First-principles data

Calculations on the aqueous cleavage of the Si-O bond of SiF2-O in the ring SiF2O(SiH2O) (a cluster model of strained SiO2) by acid hydrolysis with H3O⁺ (3 additional explicit water molecules, 1 M etchant, associative mechanism) with LC-ωPBE-D3(BJ)/SMD//B3LYP-D4 (remark: this method missed its lab check; no saddle was found, so a constrained structure stands in for it; probably too high, as the hydronium must stay beside the bond) yield a relative Gibbs energy of TS1 (Si-O formation, 25 °C, separated reactants taken as zero) of 38.4 kJ/mol. Calculations on the aqueous cleavage of the Ge-Ge bond of Ge(OH)3-GeH3 (a cluster model of germanium) by HF (3 further explicit waters, etchant at 1 mol/L, associative path) with r²SCAN-D4/SMD//B3LYP-D4 (remark: this method missed its lab check; in ωB97M-V/SMD it lies below a neighboring minimum, so is no barrier from that side) yield a Gibbs free energy of the first transition state (Ge-F bond formation and H transfer) relative to the separated reactants at 25 °C of 35.8 kJ/mol, a free energy of the Ge–Ge cleavage transition state TS2 at 25 °C relative to the reactants at infinite separation of 145.8 kJ/mol and a ΔG‡ for H transfer via TS3 measured from the separated reactants at 25 °C of 128.7 kJ/mol. Calculations on the wet-etch step in which H$_{2}$SO$_{4}$ in water breaks the Si-O bond of the SiO$_{2}$ cluster model Si(OH)$_{3}$-OSiH$_{3}$ (3 additional explicit water molecules, 1 M preassociated etchant, associative pathway) with LC-ωPBE-D3(BJ)/SMD//B3LYP-D4 (remark: this method missed its lab check; in ωB97M-V/SMD it lies below a neighboring minimum, so is no barrier from that side) yield a Gibbs free energy of the first transition state (Si-O bond formation and 2 H transfers) relative to the separated reactants at 25 °C of 59.8 kJ/mol. Calculations on the aqueous cleavage of the Si-O bond of Si(OSiH3)(OH)2-OSiH3 (a cluster model of SiO2) by water (helped by NH4⁺) (3 additional explicit water molecules, 1 M etchant, associative mechanism) with ωB97M-V/SMD//B3LYP-D4 (remark: this method missed its lab check; in ωB97M-V/SMD it lies below a neighboring minimum, so is no barrier from that side) yield a relative Gibbs energy of TS1 (Si-O formation, 25 °C, separated reactants taken as zero) of 64.6 kJ/mol and a ΔG‡ for H transfer via TS3 measured from the separated reactants at 25 °C of 81.8 kJ/mol. Calculations on water-induced Si–Si bond scission in the SiH$_{2}$(OH)-SiF$_{3}$ cluster model of silicon in aqueous solution (model with 3 extra explicit waters, reacting associatively in pure water) with PBE0-D3(BJ)/SMD//B3LYP-D4 (remark: this method missed its lab check; in ωB97M-V/SMD it lies below a neighboring minimum, so is no barrier from that side; the vibrations don't confirm a saddle) yield a relative Gibbs energy of TS1 (Si-O formation, 25 °C, separated reactants taken as zero) of 26.0 kJ/mol. Calculations on the aqueous cleavage of the Si-O bond of Si(OSiH3)2(OH)-OSiH3 (a cluster model of SiO2) by acetic acid (3 further explicit waters, etchant at 1 mol/L, associative path) with ωB97M-V/C-PCM//B3LYP-D4 (remark: this method missed its lab check; in ωB97M-V/SMD it lies below a neighboring minimum, so is no barrier from that side) yield a Gibbs free energy of the first transition state (Si-O bond formation and 2 H transfers) relative to the separated reactants at 25 °C of 83.3 kJ/mol and a Gibbs free energy of the second transition state (H transfer) relative to the separated reactants at 25 °C of 77.1 kJ/mol. Calculations on aqueous germanium–germanium bond oxidation in the Ge(GeH$_{3}$)$_{2}$F–GeH$_{3}$ cluster model of Ge with HO$_{2}$⁻ as the oxidant (reactants plus 3 explicit H2O, etchant conc. 1 M, multistep oxidative route) with PBE0-D3(BJ)/SMD//B3LYP-D4 (remark: this method missed its lab check; no saddle was found, so a constrained structure stands in for it; in ωB97M-V/SMD it lies below a neighboring minimum, so is no barrier from that side) yield a relative Gibbs energy of TS1 (Ge-O formation, 25 °C, separated reactants taken as zero) of 20.6 kJ/mol. Calculations on F⁻ attack on a SiF$_{3}$-OSiF$_{3}$ cluster representing SiO$_{2}$ with Si–O bond rupture in aqueous medium (3 additional explicit water molecules, 1 M etchant, associative mechanism) with PBE0-D3(BJ)/SMD//B3LYP-D4 (remark: this method missed its lab check; no saddle was found, so a constrained structure stands in for it) yield a relative Gibbs energy of TS1 (Si-F formation, 25 °C, separated reactants taken as zero) of 34.7 kJ/mol. With r²SCAN-D4/SMD//B3LYP-D4, we obtain for the aqueous cleavage of the Sb-O bond of Sb(OH)2-OSb(OH)2 (a cluster model of the native oxide of a III-V compound of Sb) by HCl (3 additional explicit water molecules, 1 M preassociated etchant, associative pathway) (remark: this method missed its lab check; in ωB97M-V/SMD it lies below a neighboring minimum, so is no barrier from that side) a Gibbs free energy of the first transition state (Sb-Cl bond formation and H transfer) relative to the separated reactants at 25 °C of 0.1 kJ/mol. Calculations on HF$_{2}$⁻ attack on the germanium model cluster Ge(GeH$_{3}$)F$_{2}$-H in water with cleavage of the Ge–H bond (3 additional explicit water molecules, 1 M etchant, associative mechanism) with ωB97M-V/SMD//B3LYP-D4 (remark: this method missed its lab check; no saddle was found, so a constrained structure stands in for it) yield a relative Gibbs energy of TS1 (Ge-F formation, 25 °C, separated reactants taken as zero) of 30.1 kJ/mol. Calculations on the hydrolysis of the Si–C bond in Si(OH)F$_{2}$-CH$_{2}$SiH$_{3}$ (a cluster model of SiC or SiCO) by water in aqueous solution (model with 3 extra explicit waters, reacting associatively in pure water) with PBE0-D3(BJ)/SMD//B3LYP-D4 (remark: this method missed its lab check; in ωB97M-V/SMD it lies below a neighboring minimum, so is no barrier from that side) yield a relative Gibbs energy of TS1 (Si-O formation, 25 °C, separated reactants taken as zero) of 37.8 kJ/mol. Calculations on the aqueous cleavage of the Sn-O bond of Sn(CH3)(OH)2-OSn(OH)2CH3 (a cluster model of a tin-oxo resist) by HF2⁻ (microsolvated by 3 extra waters, 1 mol/L etchant, metal binds the entering ligand first) with ωB97M-V/C-PCM//B3LYP-D4 (remark: this method missed its lab check; in ωB97M-V/SMD it lies below a neighboring minimum, so is no barrier from that side; includes the metal's uptake of water; the metal may hold too few waters; forms with a further bridge, which can be much lower, were left out) yield a Gibbs free energy of the first transition state (Sn-F bond formation and H transfer) relative to the separated reactants at 25 °C of 5.2 kJ/mol. Calculations on Si–N bond cleavage in SiH$_{2}$(NH$_{2}$)–NHSiH$_{3}$ (cluster model of H-rich nitride or polysilazane) by HF with H$_{3}$O⁺ in aqueous solution (3 additional explicit water molecules, 1 M preassociated etchant, associative pathway) with r²SCAN-D4/SMD//B3LYP-D4 (remark: this method missed its lab check; no saddle was found, so a constrained structure stands in for it) yield a relative Gibbs energy of TS1 (Si-O formation, 25 °C, separated reactants taken as zero) of -0.1 kJ/mol and a Gibbs free energy of the fifth transition state (Si–N bond cleavage) relative to the separated reactants at 25 °C of -64.8 kJ/mol. With PBE0-D3(BJ)/SMD//B3LYP-D4, we obtain for the splitting of the B–O bond of BF$_{2}$-OSi(OH)$_{3}$ (a molecular model of borosilicate glass) on reaction with H$_{3}$PO$_{4}$ in water (3 additional explicit water molecules, 1 M etchant, associative mechanism) (remark: this method missed its lab check; no saddle was found, so a constrained structure stands in for it) a Gibbs free energy of the first transition state (B-O bond formation and H transfer) relative to the separated reactants at 25 °C of 9.9 kJ/mol and a ΔG(TS3, B–O cleavage) vs. separated reactants at 25 °C of 35.1 kJ/mol. With PBE0-D3(BJ)/SMD//B3LYP-D4, we obtain for the reaction of HCl with GeF$_{3}$–OSiH$_{3}$ (model compound for oxidized SiGe) that cleaves the Ge–O linkage in aqueous solution (3 additional explicit water molecules, 1 M preassociated etchant, associative pathway) (remark: this method missed its lab check; no saddle was found, so a constrained structure stands in for it; in ωB97M-V/SMD it lies below a neighboring minimum, so is no barrier from that side) a relative Gibbs energy of TS1 (Ge-Cl formation, 25 °C, separated reactants taken as zero) of 28.6 kJ/mol. Calculations on the aqueous cleavage of the Ge-O bond of GeH2(GeH3)-OH (a cluster model of germanium) by H2O2 (keeping its O-O bond) (3 additional explicit water molecules, 1 M etchant, associative mechanism) with r²SCAN-D4/SMD//B3LYP-D4 (remark: this method missed its lab check; in ωB97M-V/SMD it lies below a neighboring minimum, so is no barrier from that side) yield a Gibbs free energy of the first transition state (Ge-O bond formation and 2 H transfers) relative to the separated reactants at 25 °C of 73.7 kJ/mol and a ΔG(separated reactants → TS2) for Ge–O bond cleavage with 2 transfers of H at 25 °C of 74.4 kJ/mol. With DLPNO-CCSD(T)/CBS//B3LYP-D4 plus ωB97M-V/SMD solvation, we obtain for the aqueous cleavage of the Si-H bond of Si(SiH3)2(OH)-H (a cluster model of silicon) by HF (3 further explicit waters, etchant at 1 mol/L, associative path) (remark: this method missed its lab check; in ωB97M-V/SMD it lies below a neighboring minimum, so is no barrier from that side) a Gibbs free energy of the first transition state (Si-F bond formation and 2 H transfers) relative to the separated reactants at 25 °C of 75.2 kJ/mol. With r²SCAN-D4/SMD//B3LYP-D4, we obtain for ethylenediamine-promoted aqueous Si-C bond breaking by H2O in the SiF$_{3}$-CH$_{3}$ cluster model of low-k carbon-doped oxide (3 additional explicit water molecules, 1 M etchant, associative mechanism) (remark: this method missed its lab check; in ωB97M-V/SMD it lies below a neighboring minimum, so is no barrier from that side) a Gibbs free energy of the first transition state (Si-O bond formation and H transfer) relative to the separated reactants at 25 °C of 30.3 kJ/mol. Calculations on the aqueous cleavage of the Si-O bond of Si(OSiH3)2(CH3)-OSiH3 (a cluster model of a low-k organosilicate) by H2O2 (keeping its O-O bond) (3 further explicit waters, etchant at 1 mol/L, associative path) with r²SCAN-D4/SMD//B3LYP-D4 (remark: this method missed its lab check; in ωB97M-V/SMD it lies below a neighboring minimum, so is no barrier from that side) yield a Gibbs free energy of the first transition state (Si-O bond formation and 2 H transfers) relative to the separated reactants at 25 °C of 90.1 kJ/mol and a ΔG(separated reactants → TS2) for Si–O bond cleavage with 2 transfers of H at 25 °C of 89.3 kJ/mol. With r²SCAN-D4/SMD//B3LYP-D4, we obtain for the aqueous cleavage of the Ga-N bond of Ga(OH)2(H2O)-NHGa(OH)2(H2O) (a cluster model of GaN) by H2SO4 (3 further explicit waters, etchant at 1 mol/L, its parts already together, a path on which the metal first binds the new group) (remark: this method missed its lab check; the vibrations don't confirm a saddle; includes the metal's uptake of water; the metal may hold too few waters; forms with a further bridge, which can be much lower, were left out) a Gibbs free energy of the first transition state (Ga-O bond formation and H transfer) relative to the separated reactants at 25 °C of -34.0 kJ/mol. With ωB97M-V/C-PCM//B3LYP-D4, we obtain for the aqueous-phase oxidation of Si(OH)$_{3}$-SnH$_{3}$ (a model cluster for SiGeSn) with H$_{2}$O$_{2}$ at the Si-Sn bond (reactants plus 3 explicit H2O, etchant conc. 1 M, multistep oxidative route) (remark: this method missed its lab check; the vibrations don't confirm a saddle) a relative Gibbs energy of TS1 (Si-O formation, 25 °C, separated reactants taken as zero) of 56.8 kJ/mol. With PBE0-D3(BJ)/SMD//B3LYP-D4, we obtain for the aqueous cleavage of the Ge-Si bond of GeH2(OH)-SiH3 (a cluster model of SiGe) by F⁻ (3 further explicit waters, etchant at 1 mol/L, associative path) (remark: this method missed its lab check; no saddle was found, so a constrained structure stands in for it) a relative Gibbs energy of TS1 (Ge-F formation, 25 °C, separated reactants taken as zero) of 65.9 kJ/mol and a ΔG‡(TS2) with respect to the separated reactants for Ge–Si bond scission at 25 °C of 136.5 kJ/mol. Calculations on F⁻-induced Si–Si bond scission in the silicon model cluster Si(SiH$_{3}$)F$_{2}$–SiH$_{3}$ in water (3 additional explicit water molecules, 1 M etchant, associative mechanism) with ωB97M-V/SMD//B3LYP-D4 (remark: this method missed its lab check; no saddle was found, so a constrained structure stands in for it; in ωB97M-V/SMD it lies below a neighboring minimum, so is no barrier from that side) yield a relative Gibbs energy of TS1 (Si-F formation, 25 °C, separated reactants taken as zero) of 26.4 kJ/mol. With ωB97M-V/SMD//B3LYP-D4, we obtain for the aqueous cleavage of the Si-O bond of Si(OSi(OH)3)F2-OSi(OH)3 (a cluster model of SiO2) by H3PO4 (3 further explicit waters, etchant at 1 mol/L, associative path) (remark: this method missed its lab check; in ωB97M-V/SMD it lies below a neighboring minimum, so is no barrier from that side) a relative Gibbs energy of TS1 (Si-O formation, 25 °C, separated reactants taken as zero) of 16.3 kJ/mol.